Simulation summary

With HSE06, we obtain for a Sn-on-Zn substitution (Sn$_{Zn}$) in ZnO (charge +1, spin 1/2, about C3v symmetry, nucleus: Zn with 4 O at 1.94 to 2.04 Å, 3.32 Å from the atom with the most spin, mean of 6 alike) (remark: probably depends on the cell's size) a ⁶⁷Zn quadrupolar coupling constant C$_Q$ of 14.4 MHz, a quadrupole asymmetry parameter of 0.37, a net spin within the atom's Voronoi cell of 0.012 electrons, a net s-electron spin within the atom's projector augmented-wave sphere of 0.004 electrons and a p-projected spin magnetization within the atom's PAW sphere of 0.001 electrons.

Calculations on a Co-on-Ga substitution (Co$_{Ga}$) in InGaZnO$_4$ (P2/m) (Ga and Zn ordered in rows, charge +1, spin 3/2, about Cs symmetry, nucleus: Zn with 4 O at 1.97 to 2.01 Å, 3.36 Å from the atom with the most spin, mean of 2 alike) with PBEsol on HSE06 geometries (remark: the ground state is unsure; the sign means little, as η is near 1) yield a ⁶⁷Zn quadrupolar coupling constant C$_Q$ of 9.87 MHz.